First-principles data

DFT-r2SCAN run on YNbN2 (yttrium niobium nitride) (No. 62), (112) face finished: surface formation energy = 1.69 J/m²
DFT-PBEsol run on ordered Sn0.25Ge0.5Si0.25(111) slab (No. 122) (remark: may be polar) finished: surface formation energy = 1.04 J/m²
DFT-r2SCAN run on intermetallic Mn4Fe3Al(02-21) slab (No. 166) finished: surface formation energy = 1.81 J/m²
DFT-r2SCAN run on V3AlC2 (P63/mmc), (10-11) surface finished: surface formation energy = 2.39 J/m²
DFT-r2SCAN run on ZrNiAl-type LaPtSn(11-21) slab finished: surface formation energy = 0.95 J/m²
DFT-r2SCAN run on Nb3As (niobium arsenide) (No. 223), (111) face finished: surface formation energy = 2.06 J/m²
DFT-r2SCAN run on intermetallic Y3Cu9Al2(012) slab (No. 71) (remark: perhaps lowered by a distortion) finished: surface formation energy = 1.42 J/m²
r2SCAN+rVV10 run on In31RuTe16Se32 (Cm), (110) surface (remark: may be polar) finished: surface formation energy = 0.47 J/m²
DFT-r2SCAN run on CaRh3B2 (calcium rhodium boride) (No. 191), (20-21) face finished: surface formation energy = 1.85 J/m²
DFT-r2SCAN run on AgPdO2 (silver palladium oxide) (No. 10), (20-1) face (remark: may be polar) finished: surface formation energy = 1.10 J/m²
DFT-r2SCAN run on MgZnSnO4 (magnesium zinc tin oxide) (No. 95), (103) face (remark: may be polar) finished: surface formation energy = 1.59 J/m²
r2SCAN+rVV10 run on Ag8CoSn3Te4S8(100) slab (No. 42) finished: surface formation energy = 0.47 J/m²
DFT-r2SCAN run on UNb2O7 (Cmcm), (010) surface finished: surface formation energy = 0.94 J/m²
r2SCAN+rVV10 run on CaBi2Te4 (calcium bismuth telluride) (No. 166), (0001) face finished: surface formation energy = 0.15 J/m²
DFT-r2SCAN run on B2 YZn(110) slab (No. 221) finished: surface formation energy = 1.17 J/m²
DFT-r2SCAN run on L12 Fe3Ni(111) slab finished: surface formation energy = 2.31 J/m²